First-principles data

formula  symmetry  system  method  remark  result
AlGa7P3As5  Cm  sulfur substituting for arsenic (site 4 of 5), 1 in 10  r²SCAN  -  lattice constant a 13.08 Å; lattice constant b 3.991 Å; lattice constant c 13.59 Å; mean distance from the doped site to its 4 nearest neighbours 2.449 Å; change in volume per atom 0.078 %
NaO3 (0 1 0) surface  Imm2  8.1 Å film  vdW-DF  doubtful: it includes the strain energy of another functional's geometry  surface energy 0.70 J/m2
Sn2Hf3S7Se3  P3m1  phosphorus substituting for selenium (site 3 of 3), 1 in 9  HSE06+D3(BJ)  -  calculated gap between filled and empty levels 0.000 eV
Ru6NbHf5 (0 0 1) surface  Immm  20.3 Å film  r²SCAN  -  work function 4.33 eV